Calculated properties

Pd$_{14}$NiMn (space group No. 123); r2SCAN; average Bader charge of Mn: 0.97 e; average Bader charge of Ni: 0.39 e; average Bader charge of Pd: -0.10 e
RhMgSc$_2$ (space group No. 123); r2SCAN; unscreened Drude plasma frequency ħω_p: 4.19 eV; lowest of the three principal unscreened plasma energies: 3.44 eV; lowest plasmon frequency: 11.51 eV; plasmonic figure of merit −ε′/ε″ at 633 nm: 0.27; α$_s$ (opaque sample): 43 %; luminous transmittance of a 10 nm thick film: 35 %
BiGa$_2$Y$_5$ (space group No. 140); r2SCAN; product of resistivity and electron mean free path along the least favourable axis: 38.1 ×10⁻¹⁶ Ω m²
Al2Ge2O7 (space group C2/m); r2SCAN; V$_{zz}$ at the Al nucleus: -1.27 ×10²¹ V/m²; Al quadrupolar asymmetry parameter η$_Q$: 0.91; size of the Al NMR quadrupolar coupling C$_Q$: 4.50 MHz; highest Al NQR frequency: 1.21 MHz; V$_{zz}$ at the Ge nucleus: 4.95 ×10²¹ V/m²; Ge quadrupolar asymmetry parameter η$_Q$: 0.39